Computed values

| crystal | case | method | remark | result |
|---|---|---|---|---|
| pristine (0001) facet of hexagonal-phase La2O3 | Si atom (in SiH3; bonded to 3 H, and to 2 La of the surface) of reacted Si2H6 (split into SiH3 (on O) and SiH3 (on La)), coverage 0.83 per nm² | r²SCAN ΔSCF on r²SCAN+rVV10 geometries | not checked against measurements; other products may be lower; a little less sure, as it converged slowly | Si 2p3/2 CLS vs. the Si site with 3 H and one Si as bonded neighbors in gas-phase Si2H6 -2.86 eV; core-hole screening contribution to the Si 2p3/2 binding energy shift with respect to Si bound to 3 H and another Si in gaseous Si2H6 -1.63 eV |
| amorphous HfO2 with 6.7 OH groups/nm² | Si atom (bonded to 3 H and N) of intact adsorbed SiH3(NEt2), coverage 0.84 per nm² | PBEsol ΔSCF on r²SCAN+rVV10 geometries | not checked against measurements; one small patch, and a learned potential made the glass | core-level Si 2p3/2 binding-energy shift (relative to Si bonded to 3 H and N in gaseous SiH3(NEt2)) -0.93 eV |
| (0001) surface of β-Si3N4 with NH2 and NH coverages of 6.0 and 6.0 nm⁻² | Si atom (in C4H12N2Si; bonded to 2 N, and to N of the surface) of the adsorbed product of the step N-SiH(NMe2)2* + H → N-Si(NMe2)2* + H2 (earlier: SiH(NMe2)3 binds at N-H and loses NMe2 as HNMe2), coverage 0.67 per nm² | r²SCAN ΔSCF on r²SCAN+rVV10 geometries | not checked against measurements; the product may have lower forms | core-level Si 2p3/2 binding-energy shift relative to Si bonded to H and 3 N in gaseous SiH(NMe2)3 -1.43 eV; initial-state part of the Si 2p3/2 shift (relative to Si bonded to H and 3 N in gaseous SiH(NMe2)3) -0.06 eV; final-state (screening) part of the Si 2p3/2 shift (relative to Si bonded to H and 3 N in gaseous SiH(NMe2)3) -1.37 eV |
| α-cristobalite SiO2(101) with 4.9 single silanols per nm² | Si atom (in C4H12NO3Si; bonded to 2 H and N, and to O of the surface) of the adsorbed product of the step O-SiH2(NEt2)* + O3 → O-SiH2(NEtCHMe-OOOH)* (earlier: SiH2(NEt2)2 binds at O-H and loses NEt2 as HNEt2), coverage 0.61 per nm² | HSE06 ΔSCF on r²SCAN+rVV10 geometries | not checked against measurements; the product may have lower forms | Si 2p3/2 XPS binding-energy shift referenced to Si bonded to 2 H and 2 N in gaseous H2Si[N(C2H5)2]2 1.12 eV |
| clean Mo(110) | Si atom (bonded to 3 O and C) of intact adsorbed Si(nPr)(OMe)3, coverage 0.65 per nm² | r²SCAN ΔSCF on r²SCAN+rVV10 geometries | not checked against measurements; at best metastable, as a reacted form is lower | core-level Si 2p3/2 binding-energy shift (relative to Si bonded to 3 O and C in gaseous Si(nPr)(OMe)3, after adding the adsorbate-free surface's work function) 0.82 eV; initial-state part of the Si 2p3/2 shift (relative to Si bonded to 3 O and C in gaseous Si(nPr)(OMe)3, after adding the adsorbate-free surface's work function) 2.92 eV; final-state (screening) part of the Si 2p3/2 shift (relative to Si bonded to 3 O and C in gaseous Si(nPr)(OMe)3, after adding the adsorbate-free surface's work function) -2.10 eV |
| clean Pt(111) | Si atom (in C3H9Si; bonded to 3 C, and to Pt of the surface) of reacted SiHMe3 (split into C3H9Si (on Pt) and H (on Pt)), coverage 0.94 per nm² | PBEsol ΔSCF on r²SCAN+rVV10 geometries | not checked against measurements; other products may be lower | core-level Si 2p3/2 binding-energy shift (relative to Si bonded to H and 3 C in gaseous SiHMe3, after adding the adsorbate-free surface's work function) -0.99 eV |
| bare, unpassivated (-111) surface of the monoclinic polymorph of ZrO2 | Si atom (bonded to 3 Cl and Si) of intact adsorbed Si2Cl6, coverage 0.75 per nm² | PBEsol ΔSCF on r²SCAN+rVV10 geometries | not checked against measurements; at best metastable, as a reacted form is lower | Si 2p3/2 CLS vs. the Si site with 3 Cl and one Si as bonded neighbors in gas-phase Si2Cl6 -1.67 eV |